DFT results

formula; symmetry; case; measured; method; bulk modulus [GPa]
Sc₂V₂SiGe; No. 107; -; -; PET-OMat-S (machine-learned potential); 111
CoAu2CuBi2; C2/m; -; -; PET-OMat-S (machine-learned potential); 80
cubic BaZrO₃; -; -; -; PBEsol+U; 163
hcp Kr; P63/mmc; at 1.5 GPa; Kr (solid, Fm-3m) at ambient pressure: bulk modulus = 3.34 GPa (4 K, piston-cylinder compression); PET-OMat-S+D3(BJ) (machine-learned potential); 25
Mn₂Fe₃Al₄; No. 164; -; -; MACE-MPA-0 (machine-learned potential); 129
Mg₅Sc₃; No. 139; -; -; MACE-MPA-0 (machine-learned potential); 48
Hf₃Fe₂Cu; No. 123; -; -; MACE-MPA-0 (machine-learned potential); 134
Sn₃P₂Se₆; No. 147; -; -; PET-MAD-S 1.6 (machine-learned potential); 34
ordered Ca₀.₂Sr₀.₈O; No. 12; -; -; PET-MAD-S 1.6 (machine-learned potential); 92
La₂Rh₄FeSb₃; No. 115; -; -; DFT (PBEsol); 134
NaLiCrO₄; No. 82; -; -; PET-OMat-S (machine-learned potential); 32
TiPt₆Sn; No. 123; -; -; PET-OMat-S (machine-learned potential); 209